Calculated properties

Crystal  Symmetry  Theory  Remark  Result
intermetallic ScPdGa4  Cmcm  r2SCAN  -  absorption of a small sphere in water (400 to 700 nm) 11 μm²/μm³; absorption of a small sphere in water (700 to 1350 nm) 3.7 μm²/μm³
Sr3TeO6  P-1  r2SCAN  -  nearest neighbours (Te–O) 1.89 Å; nearest neighbours (Sr–O) 2.35 Å
C12H14CoLiN10O2  C2/c  r2SCAN+rVV10  -  elastic constant (C44) 10.1 GPa; elastic constant (C55) 15.6 GPa; elastic constant (C66) 3.8 GPa; elastic constant (C15) -7.7 GPa; elastic constant (C25) -5.2 GPa; elastic constant (C35) -8.5 GPa
Hf2Zr8Ti  C2/m  r2SCAN  -  states at the Fermi level per eV per atom of its element (Hf 5d) 0.91; states at the Fermi level per eV per atom of its element (Zr 4d) 0.97; states at the Fermi level per eV per atom of its element (Ti 3d) 0.56
magnesium iridium boride (MgIrB)  P6_222  r2SCAN  -  unscreened plasma energy of free electrons 2.06 eV; lowest plasmon 20.62 eV; sunlight absorbed by an opaque piece 53 %; daylight through a 10 nm film 25 %; width of hyperbolic range 0.00 eV; mean interband ε2 from 800 to 2500 nm 18
KLa(SO4)2·H2O  P3_221  r2SCAN  -  hole mass (in the ab plane) 8.0 m_e
europium copper telluride (Eu2CuTe4)  P-4m2  HSE06  -  theoretical band gap 0.00 eV
Eu2Cu(SO4)2(OH)4  P2_1/c  r2SCAN  -  theoretical band gap 0.00 eV
yttrium nickel germanide (Y3Ni4Ge4)  Immm  r2SCAN  -  mean Bader charge (Y) 1.66 e; mean Bader charge (Ni) -0.38 e; mean Bader charge (Ge) -0.87 e
potassium copper fluoride (KCuF3)  P4/mbm  r2SCAN+U  -  mean Bader basin volume (K) 17.8 Å³; mean Bader basin volume (Cu) 8.7 Å³; mean Bader basin volume (F) 13.4 Å³
strontium palladium germanide (SrPd3Ge)  Imma  r2SCAN  -  unscreened plasma energy of free electrons 3.92 eV; least unscreened plasma energy over polarisations 3.68 eV; lowest plasmon 9.57 eV; sunlight absorbed by an opaque piece 46 %; daylight through a 10 nm film 28 %; width of hyperbolic range 0.00 eV
sodium calcium cobalt oxide (Na2CaCoO4)  I-4  r2SCAN+U  -  volume 12.7 Å³ per atom
magnesium iridium germanide (Mg4Ir7Ge6)  Im-3m  r2SCAN  -  bulk modulus 178 GPa
intermetallic LaPd4Zn2Al  R-3m  r2SCAN  -  states at the Fermi level 0.42 per eV per atom
RbMnRhCl6  P312  r2SCAN+U+rVV10 shifted to the HSE06 gap  -  refractive index at long wavelengths 1.82; electronic permittivity 3.31; refractive index at 589 nm 1.88; birefringence at long wavelengths 0.038; birefringence at 589 nm 0.051; Abbe number 19
lanthanum rhodium iridium germanide (LaRhIrGe2)  P4/nmm  r2SCAN  -  nearest neighbours (Ir–Ge) 2.47 Å; nearest neighbours (Rh–Ge) 2.51 Å; nearest neighbours (La–Ge) 3.27 Å
Ru2Re(NH3)10Cl10  C2/m  r2SCAN+rVV10 shifted to the HSE06 gap  -  refractive index at 589 nm (along b) 1.79; refractive index at 589 nm (at 20° from c) 1.80; refractive index at 589 nm (at 30° from a) 1.86
intermetallic LaCu10In  Pmmm  r2SCAN  -  formation energy -0.05 eV per atom
Sc4PbC2Bi  P-6m2  r2SCAN  -  colour CIELAB (L*) 77; colour CIELAB (a*) 1; colour CIELAB (b*) 8; colour CIELAB (C*) 8
radium yttrium cobalt oxide (RaY2CoO5)  Immm  r2SCAN+U  -  electron effective mass 0.78 electron masses
C30H24CoN4O8  P-1  r2SCAN+rVV10  -  bulk modulus 20 GPa
bismuth cobalt protactinium oxide (BiCoPa2O8)  I-4  r2SCAN+U  -  electrons per atom (filled shells, Pa 6d) 1.5; band centre from the valence band top (filled shells, Pa 6d) -3.98 eV; electrons per atom (filled shells, Pa 5f) 1.4; band centre from the valence band top (filled shells, Pa 5f) -2.46 eV; electrons per atom (filled shells, O 2p) 4.8; band centre from the valence band top (filled shells, O 2p) -2.76 eV
cesium neptunium chloride (CsNp2Cl6)  C2/m  r2SCAN+rVV10  -  site moments (Np) 3.91 μB
intermetallic Hf3ZrMn8  R3m  r2SCAN  -  field gradient Vzz (Zr) 1.45 ×10²¹ V/m²; field gradient's asymmetry (Zr) 0.73; quadrupole coupling size (Zr) 6.17 MHz; highest NQR line (Zr) 1.71 MHz
Sc2CoIn8  P4/mmm  r2SCAN  -  mean Bader charge (Sc) 1.38 e; mean Bader charge (Co) -0.49 e; mean Bader charge (In) -0.28 e
Ga2SbTe4Cl7  P2_1/c  HSE06  -  theoretical band gap 1.91 eV
BiOS  I4/mmm  HSE06  -  theoretical least direct gap 1.76 eV; theoretical band gap with spin-orbit coupling 0.93 eV; theoretical least direct gap with spin-orbit coupling 1.55 eV
intermetallic Ta2VCo9  P4/mmm  r2SCAN  -  volume 11.5 Å³ per atom
intermetallic Pr5Ir4Sn10  P4/mbm  r2SCAN  -  states at the Fermi level 0.42 per eV per atom
sodium thallium manganese chloride (NaTl3Mn2Cl8)  P-3m1  HSE06  -  theoretical least direct gap 4.78 eV; theoretical band gap with spin-orbit coupling 4.34 eV
intermetallic MgNi4Ag  F-43m  r2SCAN  metallic, and in good metals electrons carry most of the heat  bulk over shear modulus 2.08; longitudinal sound speed 5.56 km/s; transverse sound speed 3.01 km/s; mean sound speed 3.36 km/s; Debye temperature 428 K; minimum lattice thermal conductivity 1.2 W/(m K)
rubidium scandium indium oxide (Rb2Sc2In2O7)  P-31m  r2SCAN  -  electrons per atom (filled shells, Rb 4p) 5.9; band centre from the valence band top (filled shells, Rb 4p) -9.72 eV; electrons per atom (filled shells, Sc 3d) 1.2; band centre from the valence band top (filled shells, Sc 3d) -1.94 eV; electrons per atom (filled shells, In 5s) 0.6; band centre from the valence band top (filled shells, In 5s) -4.83 eV